First-principles data

* alpha-GaN, F–Zn complex (FN–ZnGa), charge +1, Cs symmetry, atom: the defect's F, with 3 Ga and 1 Zn as neighbours: PBEsol at r²SCAN's lattice largest wavenumber from the one-atom partial Hessian (rest of the lattice frozen) 259 1/cm
* zincblende BN, B interstitial (B<sub>i</sub>), charge -1, Cs but nearly C2v symmetry, atom: the defect's B, with 1 N and 2 B as neighbours: r2SCAN largest wavenumber from the one-atom partial Hessian (rest of the lattice frozen) 1323 1/cm, middle principal Einstein frequency of the atom with the rest of the lattice held fixed 1164 1/cm, Einstein wavenumber along the softest principal axis (all other atoms fixed) 617 1/cm
* 4H-SiC, S–N complex (S<sub>C</sub>–N<sub>i</sub>), 4H polytype, charge +1, C1 symmetry, atom: the defect's N, with 1 C and 2 Si as neighbours: r2SCAN largest wavenumber from the one-atom partial Hessian (rest of the lattice frozen) 1128 1/cm, middle principal Einstein frequency of the atom with the rest of the lattice held fixed 730 1/cm, Einstein wavenumber along the softest principal axis (all other atoms fixed) 288 1/cm
* baddeleyite-type HfO<sub>2</sub>, Na substitutional on Hf (NaHf), charge -3, C1 symmetry, atom: the defect's Na, with 7 O as neighbours: HSE06 at r²SCAN's lattice largest wavenumber from the one-atom partial Hessian (rest of the lattice frozen) 284 1/cm
* molybdenite (MoS<sub>2</sub>) (space group P6<sub>3</sub>/mmc, no. 194), Cl–N complex (ClS–NS), 2H polytype, at the measured lattice, charge -1, Cs symmetry, atom: the defect's N, with 3 Mo as neighbours: r2SCAN largest wavenumber from the one-atom partial Hessian (rest of the lattice frozen) 583 1/cm, middle principal Einstein frequency of the atom with the rest of the lattice held fixed 561 1/cm, Einstein wavenumber along the softest principal axis (all other atoms fixed) 517 1/cm
* C-type Sc<sub>2</sub>O<sub>3</sub>, N–N complex (NO–NO), charge +2, C2 symmetry, atom: the other of the defect's two N, with 1 N and 3 Sc as neighbours: r2SCAN largest wavenumber from the one-atom partial Hessian (rest of the lattice frozen) 1047 1/cm, middle principal Einstein frequency of the atom with the rest of the lattice held fixed 438 1/cm, Einstein wavenumber along the softest principal axis (all other atoms fixed) 270 1/cm
* wurtzite AlN (space group P6<sub>3</sub>mc, no. 186), Ga–Si complex (GaAl–SiAl), charge +1, C1 symmetry, atom: the defect's Si, with 4 N as neighbours: RPBE at r²SCAN's lattice largest wavenumber from the one-atom partial Hessian (rest of the lattice frozen) 552 1/cm
* ZB GaAs, B–vacancy complex (BGa–VAs), charge +1, Cs symmetry, atom: the defect's B, with 3 As as neighbours: r2SCAN largest wavenumber from the one-atom partial Hessian (rest of the lattice frozen) 592 1/cm, middle principal Einstein frequency of the atom with the rest of the lattice held fixed 588 1/cm, Einstein wavenumber along the softest principal axis (all other atoms fixed) 357 1/cm
* ordered Hf<sub>0.5</sub>Zr<sub>0.5</sub>O<sub>2</sub> (space group Pc, no. 7), Al substitutional on Hf (AlHf), polar orthorhombic phase, Hf and Zr in alternate (001) planes, charge -1, C1 symmetry, atom: the defect's Al, with 6 O as neighbours: HSE06 at r²SCAN's lattice ω<sub>E</sub> (stiffest axis, all other atoms clamped, 96-site cell, 1 k-point) 376 1/cm
* monoclinic ZrO<sub>2</sub>, La–N complex (LaZr–NO), charge 0, at a 4-fold site of O, C1 symmetry, atom: the defect's N, with 1 O, 3 Zr and 1 La as neighbours: r2SCAN largest wavenumber from the one-atom partial Hessian (rest of the lattice frozen) 674 1/cm, middle principal Einstein frequency of the atom with the rest of the lattice held fixed 646 1/cm, Einstein wavenumber along the softest principal axis (all other atoms fixed) 438 1/cm
* zircon-type HfSiO<sub>4</sub>, P–Ti complex (PSi–TiHf), charge -2, C1 symmetry, atom: the defect's P, with 3 O and 1 Si as neighbours: HSE06 at r²SCAN's lattice largest wavenumber from the one-atom partial Hessian (rest of the lattice frozen) 696 1/cm
* bixbyite In<sub>2</sub>O<sub>3</sub> (space group Ia-3, no. 206), Al–N complex (AlIn–NO), charge +2, C1 symmetry, atom: the defect's N, with 1 O, 1 Al and 1 In as neighbours: r2SCAN largest wavenumber from the one-atom partial Hessian (rest of the lattice frozen) 764 1/cm, middle principal Einstein frequency of the atom with the rest of the lattice held fixed 554 1/cm, Einstein wavenumber along the softest principal axis (all other atoms fixed) 287 1/cm
* α-Al<sub>2</sub>O<sub>3</sub> (space group R-3c, no. 167), Ga–Si complex (GaAl–SiAl), charge +1, C1 symmetry, atom: the defect's Si, with 6 O as neighbours: r2SCAN largest wavenumber from the one-atom partial Hessian (rest of the lattice frozen) 537 1/cm, middle principal Einstein frequency of the atom with the rest of the lattice held fixed 525 1/cm, Einstein wavenumber along the softest principal axis (all other atoms fixed) 505 1/cm
* 2H-WSe<sub>2</sub> (space group P6<sub>3</sub>/mmc, no. 194), N–vacancy complex (NSe–VSe), 2H polytype, at the measured lattice, charge 0, C1 but nearly C3v symmetry, atom: the defect's N, with 3 W as neighbours: r2SCAN largest wavenumber from the one-atom partial Hessian (rest of the lattice frozen) 690 1/cm, middle principal Einstein frequency of the atom with the rest of the lattice held fixed 686 1/cm, Einstein wavenumber along the softest principal axis (all other atoms fixed) 417 1/cm
* Ge-I, C–N complex (CGe–NGe), at the measured lattice, charge 0, C3v symmetry, atom: the defect's N, with 3 Ge as neighbours: r2SCAN (remark: the cell may be too small) largest wavenumber from the one-atom partial Hessian (rest of the lattice frozen) 538 1/cm, middle principal Einstein frequency of the atom with the rest of the lattice held fixed 537 1/cm, Einstein wavenumber along the softest principal axis (all other atoms fixed) 246 1/cm
* CuAu-I ordered InGaAs2 (space group P-4m2), Be on Ga's site next to S on As's site, In and Ga in alternate (001) planes (the real alloy is mostly random), charge 0, Cs symmetry, atom: the defect's S, with 1 Be, 1 Ga and 2 In as neighbours: r2SCAN largest wavenumber from the one-atom partial Hessian (rest of the lattice frozen) 242 1/cm, middle principal Einstein frequency of the atom with the rest of the lattice held fixed 226 1/cm, Einstein wavenumber along the softest principal axis (all other atoms fixed) 195 1/cm